Calculated properties

LDA on r2SCAN+rVV10 geometries run on a free-standing (001) film of 6 cation layers cut from monoclinic (P21/c) Hf0.5Zr0.5O2, Hf and Zr in alternate planes, 2×1 cell, bare, doped with 2 Gd for Hf and 1 O vacancy per 53 Å² cell, dopants in the middle layers (remark: not checked against measurements) finished: dopant formation energy with bixbyite Gd2O3 as source and monoclinic HfO2 as sink = 0.445 eV per Gd
one-shot HSE06 on r2SCAN+rVV10 orbitals and geometries run on t-HfO2 (101) slab in vacuum (P42/nmc, 6 cation layers), indexed on a 3.6 × 3.6 × 5.2 Å cell, with 2 H2O taken up on each face, doped with 2 Gd for Hf and 1 O vacancy per 45 Å² cell, dopants in the second cation layer at the face with the lower vacuum level before doping (remark: not checked against measurements) finished: dopant formation energy with bixbyite Gd2O3 as source and monoclinic HfO2 as sink = -0.408 eV per Gd